First-principles data

* bare Ge(100), with buckled dimers (p(2×2)), F atom (bonded to C; one of 3 alike) of intact adsorbed CF3COOH, coverage 0.78 per nm²: r²SCAN ΔSCF on r²SCAN+rVV10 geometries F 1s binding energy (referenced to the vacuum level of the adsorbate-free surface, calibrated to one measured line) 692.36 eV